Calculated properties

crystal  space group  functional  calculated minimum vertical band gap [eV]
InGa7Te3Se5  #156  r2SCAN50  3.300